Simulation summary

MACE-MPA-0 (machine-learned potential) predicts that monoclinic Ba₃CaZn₂N₂Sb₂ (Pm, no. 6) has a transverse elastic wave velocity in the polycrystal of 1.690 km s⁻¹ and a Debye temperature from elastic constants of 187.4 K.